Simulation summary

Formula & Space group & System & Theory & Remark & Result \\
\hline
monoclinic AgCa$_{3}$Sr & Cm, #8 & - & DFT (r2SCAN) & - & formation energy from the elements -0.12 eV per atom \\
cubic SnCu$_{4}$Ti & F$\bar{4}$3m, #216 & - & DFT (r2SCAN) & - & μ$_{0M}$ 0.26 T; spin polarization at the Fermi level 86 % \\
tetragonal Cu$_{3}$CoSc$_{4}$ & P4/mmm, #123 & - & DFT (r2SCAN) & - & elastic modulus c$_{11}$ 152 GPa; elastic modulus c$_{12}$ 68.5 GPa; elastic modulus c$_{13}$ 69.7 GPa; elastic modulus c$_{33}$ 149 GPa; elastic modulus c$_{44}$ 51.2 GPa; elastic modulus c$_{66}$ 52.8 GPa \\
tetragonal VZr$_{4}$N$_{4}$ & I4/m, #87 & - & DFT (r2SCAN) & - & V NQCC (absolute value) 3.14 MHz; position of the highest-frequency peak in the vanadium NQR spectrum 0.673 MHz; N-site V$_{zz}$ -0.97 ×10²¹ V/m²; N-site field-gradient asymmetry parameter 0.74; N NQCC (absolute value) 0.477 MHz; position of the highest-frequency peak in the nitrogen NQR spectrum 0.446 MHz \\
hexagonal SnMn$_{3}$O$_{8}$ & P6$_{3}$mc, #186 & - & r²SCAN+U shifted to the HSE06 gap & - & direct-transition absorption onset at α = 1 × 10⁴ cm⁻¹ 3.49 eV; calculated absorption onset relative to the band gap 0.14 eV; direct-transition absorption onset at α = 10 × 10⁴ cm⁻¹ 3.80 eV; linear absorption coefficient (direct transitions, 589 nm) 0.00 per μm; ideal PCE at 0.5 μm absorber thickness (direct transitions only) 1.4 % \\
K2P3 & Fddd & - & r²SCAN+rVV10 & - & m*$_{h}$,b 1.9 m_e; effective hole mass along the crystallographic c axis 3.4 m_e; m$_{h}$* along a 4.3 m_e \\
monoclinic AgVO$_{5}$As & C2/c, #15 & - & r²SCAN+U & - & formation energy from the elements -1.62 eV per atom \\
Rb3K4NaCl8 & R-3m & - & r²SCAN+rVV10 & - & energy spacing of the two uppermost valence bands 0.00 eV \\
rhombohedral BiAgP$_{2}$Se$_{6}$ & R$\bar{3}$, #148 & - & r²SCAN+rVV10 & - & Pugh ratio (K/G) 2.07; compressional wave velocity 2.82 km s⁻¹; sound velocity v$_{T}$ (shear mode) 1.53 km s⁻¹; Debye sound velocity v$_{D}$ 1.71 km s⁻¹; θ$_{D}$ 172 K; minimal lattice thermal conductivity (k$_{min}$) 0.38 W/(m·K) \\
Y3RuI3 & P21/m & - & r²SCAN+rVV10 & - & resistivity–mean free path product along the worst axis 453 ×10⁻¹⁶ Ω m² \\
trigonal KAlW$_{2}$O$_{8}$ (potassium aluminum double tungstate) & P$\bar{3}$m1, #164 & - & DFT (r2SCAN) & - & Al NQCC (absolute value) 0.332 MHz; position of the highest-frequency peak in the aluminum NQR spectrum 0.100 MHz; W-site V$_{zz}$ 5.25 ×10²¹ V/m²; W-site field-gradient asymmetry parameter 0.00 \\
orthorhombic Zn$_{5}$La$_{6}$Sb & Cmmm, #65 & 121Sb Mössbauer spectrum & DFT (r2SCAN) & - & Sb isomer shift relative to InSb 0.96 mm/s; quadrupole coupling eQV_zz at the Sb site 2.36 mm/s; Sb-site V$_{zz}$ -5.39 ×10²¹ V/m²; Sb-site field-gradient asymmetry parameter 0.49 \\
monoclinic C$_{4}$H$_{12}$O$_{3}$P$_{2}$ & C2/c, #15 & - & r²SCAN+rVV10 & - & closest C–H contact distance 1.09 angstrom; closest P–O contact distance 1.49 angstrom \\
ZrAsTe & Immm & - & DFT (r2SCAN) & - & atomic volume 24.1 A^3/atom \\
orthorhombic Rh$_{5}$CoMo$_{2}$ & Amm2, #38 & - & DFT (r2SCAN) & - & atomic volume 13.7 A^3/atom \\
SmRu$_{4}$B$_{4}$ & I4$_{1}$/acd & - & DFT (r2SCAN) & - & Ru-site V$_{zz}$ -5.66 ×10²¹ V/m²; Ru-site field-gradient asymmetry parameter 0.85; Ru NQCC (absolute value) 62.9 MHz; position of the highest-frequency peak in the ruthenium NQR spectrum 17.1 MHz; B-site V$_{zz}$ 0.40 ×10²¹ V/m²; B-site field-gradient asymmetry parameter 0.76 \\
CdBeS2 & Pna21 & - & DFT (r2SCAN) & - & elastic modulus c$_{11}$ 116 GPa; elastic modulus c$_{12}$ 58.2 GPa; elastic modulus c$_{13}$ 41.7 GPa; elastic modulus c$_{22}$ 127 GPa; elastic modulus c$_{23}$ 51.2 GPa; elastic modulus c$_{33}$ 145 GPa \\
orthorhombic Fe$_{2}$Ge$_{3}$ & Pcca, #54 & - & DFT (r2SCAN) & - & Pugh ratio (K/G) 1.47; compressional wave velocity 5.14 km s⁻¹; sound velocity v$_{T}$ (shear mode) 3.07 km s⁻¹; Debye sound velocity v$_{D}$ 3.40 km s⁻¹; θ$_{D}$ 420 K; minimal lattice thermal conductivity (k$_{min}$) 1.1 W/(m·K) \\
tetragonal ordered SrZn$_{2}$Ge$_{1.5}$Si$_{0.5}$ & P$\bar{4}$m2, #115 & - & DFT (r2SCAN) & - & formation energy from the elements -0.39 eV per atom \\
monoclinic Ti$_{4}$Sc$_{2}$Si$_{3}$N$_{3}$ & C2/c, #15 & - & DFT (r2SCAN) & - & 2p orbital population per N atom (occupied states) 4.1; mean energy of the filled nitrogen 2p states measured from the Fermi level -5.22 eV \\
C18H16O4S2 & P-1 & - & r²SCAN+rVV10 & - & energy spacing of the two uppermost valence bands 0.23 eV \\
orthorhombic WSrON$_{2}$ & Pmc2$_{1}$, #26 & - & DFT (r2SCAN) & - & a-axis electron effective mass 0.23 m_e; electron effective mass along the c axis 0.88 m_e; effective mass of electrons along the crystallographic b axis 2.2 m_e \\
CuZnSe2 & Cm & - & DFT (r2SCAN) & - & average Bader charge of Cu 0.51 e; average Bader charge of Zn 0.80 e; average Bader charge of Se -0.65 e \\
HfTe & P-6m2 & - & DFT (r2SCAN) & - & abs. cross section per particle volume (small sphere in water, 400–700 nm) 12 μm²/μm³; abs. cross section per particle volume (small sphere in water, 700–1350 nm) 3.8 μm²/μm³ \\
tetragonal ordered SrMg$_{2}$Ge$_{1.5}$Si$_{0.5}$ & P$\bar{4}$m2, #115 & - & DFT (r2SCAN) & - & resistivity–mean free path product along the worst axis 489 ×10⁻¹⁶ Ω m² \\
monoclinic Ti$_{3}$CTe$_{3}$ & P2$_{1}$/m, #11 & - & DFT (r2SCAN) & - & titanium 3d density of states at the Fermi energy per eV per titanium atom 0.64; carbon 2p density of states at the Fermi energy per eV per carbon atom 0.034; tellurium 5s density of states at the Fermi energy per eV per tellurium atom 0.005; tellurium 5p density of states at the Fermi energy per eV per tellurium atom 0.18 \\
tetragonal InAu$_{6}$Sb & P4/mmm, #123 & - & DFT (r2SCAN) & - & ⟨ε$_{2}$^inter⟩ (800–2500 nm) 57 \\
orthorhombic PtCa$_{4}$Ge$_{3}$ & Pmm2, #25 & - & DFT (r2SCAN) & - & ε′(633 nm) 5.7; ε$_{2}$ at 633 nm 11 \\
tetragonal Ga$_{8}$RuSc$_{2}$ & P4/mmm, #123 & - & DFT (r2SCAN) & - & interband ε$_{2}$ at 0.5 eV 52; interband ε$_{2}$ at 0.75 eV 52; interband ε$_{2}$ at 1 eV 42; interband ε$_{2}$ at 1.25 eV 35; interband ε$_{2}$ at 1.5 eV 27; interband ε$_{2}$ at 2 eV 31 \\
trigonal LuEu$_{2}$S$_{3}$ & P$\bar{3}$m1, #164 & - & DFT (r2SCAN) & - & 3p orbital population per S atom (occupied states) 4.6; mean energy of the filled sulfur 3p states measured from the Fermi level -4.91 eV \\
monoclinic Al$_{2}$GaLa$_{8}$ & C2/m, #12 & - & DFT (r2SCAN) & metallic, and in good metals electrons carry most of the heat & Pugh ratio (K/G) 2.86; compressional wave velocity 3.07 km s⁻¹; sound velocity v$_{T}$ (shear mode) 1.50 km s⁻¹; Debye sound velocity v$_{D}$ 1.69 km s⁻¹; θ$_{D}$ 159 K; minimal lattice thermal conductivity (k$_{min}$) 0.34 W/(m·K) \\
YPd15Sb4 & P4/mmm & 121Sb Mössbauer spectrum & DFT (r2SCAN) & - & average Mössbauer isomer shift (IS) referenced to InSb 0.57 mm/s \\